Computed values

HSE06+D3 run on antimony(V) chloride [P6_3/mmc, no. 194], under an applied pressure of 0.5 GPa (remark: doubtful) finished: directionally averaged hole effective mass (harmonic mean) = 3.952 m₀
SOGGA run on Sr2SiGeH12 [R-3m, no. 166], -1.2% (0001) biaxial strain (remark: doubtful) finished: directionally averaged hole effective mass (harmonic mean) = 0.607 m₀